DFT results

| Crystal | Symmetry | System | Theory | Remark | Result |
|---|---|---|---|---|---|
| AgCuZnSiSe4 | I-4 | +1% biaxial strain in the (100) plane | TASK | - | calculated minimum direct band gap 1.365 eV |
| Mg₃PCl₃ | Pm3̄m | - | TPSSh | - | calculated energy gap 3.20 eV |
| In₃Ge (indium germanide) | I4/mmm | - | PET-OMat-S (machine-learned potential) | doubtful: it relaxed to a cell whose proportions differ from the given one's by over 8%; without LO-TO splitting | highest-frequency Γ mode without LO–TO splitting 108 cm^-1 |
| Zr₃Pd₂Zn intermetallic | P4mm | - | HSE | - | DOS near EF (about ±0.2 eV) 0.624 states/eV per atom |
| PtN₂O₂ | R3̄m | external pressure of 3 GPa | SOGGA11-X | - | calculated minimum direct band gap 6.313 eV |
| CsScSe₂ (cesium scandium selenide) | R3̄m | - | r²SCAN | - | density 4.743 g/cc; mean NN distance 2.957 Å; cell parameter a 4.049 Å; c 24.84 Å; average Sc-site bond length (6 nearest neighbors) 2.758 Å |
| CoPd₂Ni₃As₃ (cobalt palladium nickel arsenide) | Amm2 | - | PET-OMat-S (machine-learned potential) | - | vt (polycrystal) 1.991 km/s; Debye temperature ΘD from the average sound velocity 281.8 K |
| ordered PtAl₀.₂₅Ga₀.₇₅Ge | P4̄3m | - | r²SCAN | - | E_f -0.53 eV atom⁻¹ |
| MgZnGeO₄ | Imma | in the MgZnSnO₄ lattice | HSE | - | calculated energy gap 3.52 eV |
| Ga₂Al₂PBi₃ | Amm2 | - | DFT-LDA | - | E_f -0.04 eV atom⁻¹ |
| Hf₃TiIn intermetallic | Imm2 | - | N12 | - | DOS near EF (about ±0.2 eV) 1.378 states/eV per atom |
| BaSrMnTeO6 | F-43m | - | BEEF-vdW | not the ground state | net spin moment 0.50 Bohr magnetons per atom |